crystal; case; theory; remark; ΔE, separated reactants → separated products [eV]
amorphous HfO2 with 6.7 OH/nm²; "reaction O-H* + Hf(NO3)4 → O-Hf(NO3)3* + HNO3 at a full inhibitor layer of butanethiol (bound by BuSH + OH* → C4H9S* + H2O; 3.3 per nm²), less one molecule per cell,, slab cell with a surface area of 1.19 nm²"; ωB97M-V//r2SCAN+rVV10; "not checked against measurements; one patch of a glass that a learned potential made"; -0.52